the SiO₂ model cluster SiF₃-OSiH₃ at the second transition state of its silicon–oxygen bond scission by HF in aqueous medium (6 further explicit waters, etchant at 1 mol/L, associative path; at this point: Si-O forms) was studied in B3LYP-D4/C-PCM, where its length of the Si–O bond to the leaving group equals 1.668 angstrom, its magnitude of the imaginary vibrational frequency equals 53 cm^-1, its length of the forming Si–O bond equals 2.748 angstrom and its angle of the bond being formed to the leaving-group bond equals 77 deg. Within B3LYP-D4/C-PCM, the second transition state in the aqueous cleavage of the Si-O bond of SiF3-OTi(OH)3 (a cluster model of a silicate of Ti) by HF with H3O⁺ (3 further explicit waters, etchant at 1 mol/L, its parts already together, associative path; at this point: Si-O forms) is found to have a length of the Si–O bond to the leaving group of 1.700 angstrom, a magnitude of the imaginary vibrational frequency of 80 cm^-1, a length of the forming Si–O bond of 2.841 angstrom and an angle of the bond being formed to the leaving-group bond of 74 deg. the second transition state in the aqueous cleavage of the Si-O bond of Si(OSiH3)2(OH)-OH (a cluster model of SiO2) by HF with H3PO4 (3 further explicit waters, etchant at 1 mol/L, its parts already together, associative path; at this point: H transfer) was studied in B3LYP-D4/C-PCM, where its length of the Si–O bond to the leaving group equals 1.714 angstrom and its magnitude of the imaginary vibrational frequency equals 512 cm^-1. the transition state of the gas-phase ligand exchange Ir(hfac)(CO)2 + Si2H6 → IrH(CO)2 + CF3C(O)CHC(CF3)OSiH2SiH3 (singlet path, step 1 of 2; hfac: hexafluoroacetylacetonate) was studied in ωB97X-D3(BJ), where its Si-O internuclear distance for the bond formed in going from reactants to products equals 3.20 angstrom and its Mayer bond order of the new Si–O bond made by the reaction equals 0.00. Within B3LYP-D4/C-PCM, Si(OSiH₃)₂(OH)-OH (SiO₂ cluster model) + H2O at TS1 of aqueous Si-O bond cleavage (3 further explicit waters, in pure water, associative path; at this point: Si-O forms) is found to have a length of the Si–O bond to the leaving group of 1.646 angstrom, a magnitude of the imaginary vibrational frequency of 119 cm^-1, a length of the forming Si–O bond of 2.272 angstrom and an angle of the bond being formed to the leaving-group bond of 81 deg. Within B3LYP-D4/C-PCM, the third TS in the Si-O bond-breaking reaction between OH⁻(aq) and the SiO₂ model cluster SiF₃-OSiH₃ (2 further explicit waters, etchant at 1 mol/L, associative path; at this point: Si-O breaks and 2 H transfers) is found to have a length of the Si–O bond to the leaving group of 1.865 angstrom and a magnitude of the imaginary vibrational frequency of 786 cm^-1. Within B3LYP-D4/C-PCM, the second transition state in the aqueous cleavage of the Si-O bond of Si(NH2)3-OSiH3 (a cluster model of silicon oxynitride) by H3PO4 with H3O⁺ (3 further explicit waters, etchant at 1 mol/L, its parts already together, associative path; at this point: 2 H transfers) is found to have a length of the Si–O bond to the leaving group of 1.627 angstrom and a magnitude of the imaginary vibrational frequency of 424 cm^-1. the third TS in the Si-O bond-breaking reaction between OH⁻(aq) and the SiO₂ model cluster Si(OH)F₂-OSiH₃ (6 further explicit waters, etchant at 1 mol/L, associative path; at this point: Si-O breaks) was studied in B3LYP-D4/C-PCM, where its length of the Si–O bond to the leaving group equals 2.629 angstrom and its magnitude of the imaginary vibrational frequency equals 106 cm^-1. the first transition state (TS1) in the aqueous reaction of F⁻ with Si(OSiH₃)(OH)₂-OSiH₃ (SiO₂ model cluster, Si-O scission) (6 further explicit waters, etchant at 1 mol/L, associative path; at this point: Si-F forms) was studied in B3LYP-D4/C-PCM, where its length of the Si–O bond to the leaving group equals 1.671 angstrom, its magnitude of the imaginary vibrational frequency equals 137 cm^-1, its length of the forming Si–F bond equals 2.193 angstrom and its angle of the bond being formed to the leaving-group bond equals 176 deg. Within B3LYP-D4/C-PCM, the first intermediate in the aqueous cleavage of the Si-O bond of Si(OSi(OH)3)F2-OSi(OH)3 (a cluster model of SiO2) by acid hydrolysis with H3O⁺ (3 further explicit waters, etchant at 1 mol/L, associative path; at this point: adduct) is found to have a length of the Si–O bond to the leaving group of 1.635 angstrom. Within B3LYP-D4/C-PCM, the second intermediate in the aqueous cleavage of the Si-O bond of Si(OH)F2-OSi(OH)3 (a cluster model of SiO2) by HF with H3PO4 (3 further explicit waters, etchant at 1 mol/L, its parts already together, associative path; at this point: adduct) is found to have a length of the Si–O bond to the leaving group of 1.960 angstrom. Within B3LYP-D4/C-PCM, TS3 (aq.) of Si-O bond hydrolysis in cluster Si(OH)₃-OSi(OSiH₃)₃ modelling SiO₂ by neutral water (3 further explicit waters, in pure water, associative path; at this point: H transfer) is found to have a length of the Si–O bond to the leaving group of 1.891 angstrom and a magnitude of the imaginary vibrational frequency of 503 cm^-1. Within B3LYP-D4/C-PCM, the second intermediate in the aqueous cleavage of the Si-O bond of Si(OH)3-OH by H3PO4 (2 further explicit waters, etchant at 1 mol/L, associative path; at this point: adduct) is found to have a length of the Si–O bond to the leaving group of 2.062 angstrom. Within B3LYP-D4/C-PCM, the second intermediate in the aqueous cleavage of the Si-O bond of Si(OH)F2-OH by water (helped by H3PO4) (3 further explicit waters, etchant at 1 mol/L, associative path; at this point: adduct) (remark: a structure keeps a stray imaginary mode) is found to have a length of the Si–O bond to the leaving group of 1.662 angstrom. the transition state of the gas-phase reaction Hf(CH3O)(MeCp)2(CH3) + cyclo[OSiH2OSiH2OSiH2] → Hf(OSiH2OSiH2OSiH2OCH3)(MeCp)2(CH3) (singlet path; second reactant: a molecular model of a siloxane ring of three Si; surface modeled: silica) was studied in ωB97X-D3(BJ), where its length of the forming Si–O bond equals 1.78 angstrom and its forming-bond Si-O Mayer BO equals 0.71. the first transition state in the aqueous cleavage of the Si-O bond of Si(CH3)2-O in the ring Si(CH3)2O(SiH2O) (a cluster model of a low-k organosilicate) by acid hydrolysis with H3O⁺ (3 further explicit waters, etchant at 1 mol/L, associative path; at this point: Si-O forms) was studied in B3LYP-D4/C-PCM, where its length of the Si–O bond to the leaving group equals 1.732 angstrom, its magnitude of the imaginary vibrational frequency equals 44 cm^-1, its length of the forming Si–O bond equals 2.785 angstrom and its angle of the bond being formed to the leaving-group bond equals 79 deg.